* ZnSiN2 [R3m], (11-20) surface, 9.2 Å film: HSE06@PBE conduction band minimum below the vacuum level 3.95 eV
* orthorhombic boron nitride [Fmm2, #42], nanosheet, thickness of 4 layers: HSE06@PBE conduction band minimum below the vacuum level 1.52 eV [experimental value: BN (cubic, F-43m): electron affinity -0.3 eV]